Hf₃Zr₃Al₄ in Cmmm, no. 65 | r2SCAN | computed E_g: 0.0 eV